1. (110)-oriented CuGaGe surface (F-43m, no. 216), 6.1-Å-thick slab: HSE electron work function 4.62 eV